Formula & Symmetry & Method & ΔE_f [eV atom⁻¹] \\
\hline
Cu3AgSb4S8 & Pm, monoclinic & DFT-HSE06 & -0.28 \\